Compound, System, Functional, Remark, Reaction energy from separated reactants to separated products [eV]
a Si dangling bond (backed by two Si and one O) near the interface of Al2O3 on Si(001), "0.6 Å into the Si from interface 1, the upper (001) face of Si against Al2O3, total charge 0, reaction: Si• + HCl → Si-Cl + H", r2SCAN+rVV10, one path at one site in one model; not checked against measurements, 0.76
"unsaturated bond on a Si atom bonded to three other Si atoms, close to the interface of HfSiO4 on Si(001)", "0.6 Å into the Si from interface 1, the upper (001) face of Si against HfSiO4, total charge 0, reaction: Si• + HF → Si-F + H", r2SCAN+rVV10, one path at one site in one model; not checked against measurements, 0.34
DB_N (back bonds to two Si) near the Si(001)/SiO2 interface (nitrided SiO2), "1.9 Å into the amorphous SiO2 from interface 2, total charge 0, reaction: N• + H2 → N-H + H", HSE06, one path at one site in one model; not checked against measurements, -0.64
"unsaturated bond on a Si atom bonded to three other Si atoms, close to the interface of HfO2 on Si(001)", "0.7 Å into the Si from interface 2, the lower (001) face of Si against HfO2, total charge 0, reaction: Si• + HCl → Si-Cl + H", RPBE, one path at one site in one model; not checked against measurements, 1.03